crystal; space group; system; theory; remark; work function [eV]
orthorhombic Ti5VGa6; Immm, No. 71; (001) slab, 17.5 Å thick layer; DFT (r2SCAN); -; 4.07
cubic MgNbOsGa; F-43m, No. 216; (110) slab, 15.5 Å thick layer; MS1; -; 4.18
orthorhombic Ta4Ga2N; Pbam, No. 55; (100) slab, 7.2 Å thick layer; hybrid DFT (HSE06); -; 4.33
Au2Al; Fm-3m; (110) surface, 17.0 Å film; hybrid DFT (HSE06); doubtful; 4.56
tetragonal ScNbCo2; P4/mmm, No. 123; (110) slab, 4.3 Å thick layer; DFT (r2SCAN); doubtful; 3.83
CaMg5Ga2; Immm; (100) surface, 10.1 Å film; BLYP; -; 2.53
orthorhombic RuSbP; Pmn21, No. 31; (100) slab, 12.1 Å thick layer; DFT-PBEsol; -; 4.49
RhPd; -; slab model of the (0001) surface, approximately 9 Å in thickness, {0001}-oriented with respect to the parent hexagonal axes; DFT (LDA); -; 5.46
monoclinic CaZn3Ge2; C2/m, No. 12; (100) slab, 21.5 Å thick layer; DFT (r2SCAN); -; 4.19
PdZrAs2; -; slab model of the (100) surface, thickness t ≈ 8 Å (ordered-cell indices), Zn substitution at the outermost Pd sites; hybrid DFT (HSE06); doubtful; 4.59
ZrAg4; -; (001) film, about 14 Å thick ({110} on the underlying cubic axes), with Cu for the outermost Ag; DFT (r2SCAN); -; 3.68
tetragonal ZrCoBC; P4/nmm, No. 129; (100) slab, 8.4 Å thick layer; hybrid DFT (HSE06); -; 4.27
NiAuIn2; -; slab model of the (11-20) surface, around 8 Å in thickness; MGGAC; -; 4.38
tetragonal Ir2PdSi2; P4/mbm, No. 127; (100) slab, 14.0 Å thick layer; r²SCAN+SOC; -; 5.06
rhombohedral InVCGe; R3m, No. 160; 2D sheet, 1-layer-thick film; DFT (LDA); doubtful; 4.10
cubic MgAgBi; F-43m, No. 216; (110) slab, 7.0 Å thick layer; r²SCAN+SOC; -; 4.13
hexagonal HfNiGe; P63mc, No. 186; (10-10) slab, 7.0 Å thick layer; DFT (r2SCAN); -; 4.83
tetragonal Y2CoAl; P4/mmm, No. 123; (110) slab, 7.2 Å thick layer; WC; -; 3.10
orthorhombic MgZrRh; Pnma, No. 62; (010) slab, 9.4 Å thick layer; DFT (r2SCAN); -; 3.88
Y2Pt3Cu; P63/mmc; (10-10) surface, 14.1 Å film; hybrid DFT (HSE06); -; 3.36
Nb4AgSnC2; P-6m2; (11-20) surface, 4.8 Å film; r²SCAN+D3(BJ); -; 3.95
orthorhombic IrGe; Pnma, No. 62; (100) slab, 13.9 Å thick layer; r²SCAN+D3(BJ); -; 4.86
Ta2WN3; P-6m2; (11-20) surface, 8.7 Å film; r²SCAN+SOC; -; 4.68
orthorhombic Mo2Si3C5; Imm2, No. 44; (010) slab, 7.6 Å thick layer; MS1; -; 4.95